Computed values

As measured, Ni0.8Mn0.2 (alloy) has an ordered moment of 0.98 μB (for Mn, 96 K, in 20 kOe field, neutron diffuse scattering).
Q: What does LAK give for MnNi4 [#139]?
A: The D(E) averaged from about 0.2 eV below to about 0.2 eV above EF is 0.752 states/eV per atom, the spin polarisation near the Fermi level is -63.57 % and the largest atomic spin magnetic moment is 3.684 μ_B.

Q: What does LDA give for MoCSi [#107]?
A: The D(E) averaged from about 0.2 eV below to about 0.2 eV above EF is 0.410 states/eV per atom and the ⟨vF⟩ is 4.728 10⁵ m/s.

Q: What does SCAN give for Fe2Pt3Ni3 [Pmm2] (+2.4% biaxial strain in the (001) plane, other dimensions held)?
A: The D(E) averaged from about 0.2 eV below to about 0.2 eV above EF is 0.510 states/eV per atom, the spin polarisation near the Fermi level is -44.52 % and the largest atomic spin magnetic moment is 3.422 μ_B.

Task: estimate the MS2 result for tetragonal WSi2 [I4/mmm].
Answer: D(E) averaged from about 0.2 eV below to about 0.2 eV above EF 0.080 states/eV per atom

Q: What does PBE give for SiGa [#216]?
A: The D(E) averaged from about 0.2 eV below to about 0.2 eV above EF is 0.582 states/eV per atom, the ⟨vF⟩ is 7.635 10⁵ m/s, the elastic stiffness c11 is 55.82 GPa, the elastic stiffness c12 is 58.04 GPa and the elastic stiffness c44 is 0.69 GPa.

Task: estimate the PBE result for MnPTe3 [#12].
Answer: D(E) averaged from about 0.2 eV below to about 0.2 eV above EF 0.418 states/eV per atom and largest atomic spin magnetic moment 2.630 μ_B

Task: estimate the PBEsol result for NbWC [#156] (ε = +1% along [11-20], all other strain components zero).
Answer: D(E) averaged from about 0.2 eV below to about 0.2 eV above EF 0.357 states/eV per atom, ⟨vF⟩ 6.302 10⁵ m/s, E(ε) − E(0) 1.976 meV atom⁻¹ and uniaxial stress σ (positive in tension) 5.018 GPa

Task: estimate the AM05 result for Co2Ni2SiGe3 [#6].
Answer: D(E) averaged from about 0.2 eV below to about 0.2 eV above EF 0.356 states/eV per atom

Q: What does PBEsol give for HfWTi3C5 [#160] (ε_biax = -1% in the (0001) plane)?
A: The D(E) averaged from about 0.2 eV below to about 0.2 eV above EF is 0.218 states/eV per atom, the E(ε) − E(0) is 3.947 meV atom⁻¹ and the avg. in-plane stress (+ = tension) is -6.180 GPa.

Q: What does WC give for FeCo3 [#47]?
A: The D(E) averaged from about 0.2 eV below to about 0.2 eV above EF is 0.966 states/eV per atom, the ⟨vF⟩ is 3.151 10⁵ m/s, the spin polarisation near the Fermi level is -61.22 % and the largest atomic spin magnetic moment is 2.545 μ_B.

Task: estimate the LDA (VWN) result for V4CN3 [#221] (at 7.5 GPa).
Answer: D(E) averaged from about 0.2 eV below to about 0.2 eV above EF 0.693 states/eV per atom

Q: What does PBEsol give for Ti4HfCN4 [#160] ((0001) in-plane biaxial strain of -2.25%, no out-of-plane cell relaxation)?
A: The D(E) averaged from about 0.2 eV below to about 0.2 eV above EF is 0.336 states/eV per atom, the E(ε) − E(0) is 22.02 meV atom⁻¹ and the avg. in-plane stress (+ = tension) is -16.51 GPa.